Calculations on C14 Laves phase ScTc2 (P63/mmc) with r2SCAN yield a bulk modulus of 202 GPa.
With r2SCAN, we obtain for NaOH·H2O (P21/c) a bulk modulus of 23 GPa.